{"compound": "alpha-Al2O3", "space_group": "R-3c", "system": "Mg on Al's site, charge 0, spin 1/2, about C1 symmetry, nucleus: Al with 6 O at 1.85 to 1.95 Å, 1.94 Å from the atom with the most spin", "method": "DD-PBE0 on HSE06 geometries", "quadrupole coupling eQVzz/h of ²⁷Al [MHz]": 4.63, "net spin on the atom (in its Voronoi cell) [electrons]": -0.005}
{"compound": "2H-aluminum nitride", "system": "Al vacancy (V_{Al}), charge 0, spin 3/2, about C3v symmetry, nucleus: Al with 4 N at 1.86 to 1.89 Å, 1.86 Å from the atom with the most spin, mean of 6 alike", "method": "HSE06 hybrid DFT", "quadrupole coupling eQVzz/h of ²⁷Al [MHz]": -2.69, "field-gradient asymmetry η": 0.63, "net spin on the atom (in its Voronoi cell) [electrons]": -0.001, "net s spin on the atom (in its PAW sphere) [electrons]": -0.003, "net p spin on the atom (in its PAW sphere) [electrons]": -0.004, "net d spin on the atom (in its PAW sphere) [electrons]": 0.004}
{"compound": "InGaZnO4", "space_group": "P2/m", "system": "Al on Zn's site next to a vacancy of Zn, Ga and Zn ordered in rows, charge 0, spin 1/2, about C1 symmetry, nucleus: Al with 5 O at 1.81 to 1.98 Å, part of the defect, 4.08 Å from the atom with the most spin", "method": "PBEsol on HSE06 geometries", "remark": "this charge is never the stable one", "quadrupole coupling eQVzz/h of ²⁷Al [MHz]": 3.12, "net spin on the atom (in its Voronoi cell) [electrons]": 0.000}
{"compound": "α-quartz SiO2", "space_group": "P3221", "system": "Al on Si's site next to C on Si's site, charge 0, spin 1/2, about C1 symmetry, nucleus: Al with 4 O at 1.70 to 1.84 Å, part of the defect, 3.62 Å from the atom with the most spin", "method": "HSE06 hybrid DFT", "quadrupole coupling eQVzz/h of ²⁷Al [MHz]": 13.2, "field-gradient asymmetry η": 0.10, "net spin on the atom (in its Voronoi cell) [electrons]": 0.000}